First-principles data

[r²SCAN on r²SCAN+rVV10 geometries] amorphous SiO2 of low density, one Xe atom (remark: not checked against measurements; the glass is a bond-switching model): insertion energy at the most favorable site (from the gas phase, negative when bound, median across 5 cells) = -0.10 eV
[rev-vdW-DF2] cyclic surface species [CH(SiI2)CHCHCHCH] on the Si termination of NiSi2(111): shortest bond from adsorbate Si to surface Si = 2.30 Å, shortest adsorbate-to-substrate C–Si bond distance = 2.01 Å, I–Si bond distance in the adsorbate = 2.50 Å, Si–C bond distance in the adsorbate = 1.90 Å, d_max(C-C) within the adsorbate = 1.56 Å
[r2SCAN] InGaZnO4 with an amorphous structure, Ga atom (bonded to 4 O; 3.98 Å from the defect) at an O vacancy holding one H (charge -1; as H on metal; the missing O was bonded to 2 In and 1 Ga; nearest metals Ga at 2.1 Å, Ga at 2.3 Å, In at 2.6 Å, In at 2.8 Å and In at 3.5 Å) (remark: such values missed their lab check; a learned potential made the glass; it may ionize in a larger cell; metals trap two of the electrons, and in HSE06 such forms are almost never as stable as charge +1): ⁷¹Ga quadrupole coupling C_Q (eQV_zz/h) = -11.8 MHz, electric field gradient asymmetry parameter = 0.07
[r²SCAN+rVV10] Mn single atom on pristine 1H-phase WS2 monolayer, free-standing, at the relaxed adatom position (remark: this method missed its lab check): normal distance to the central plane of the 2D layer = 3.24 Å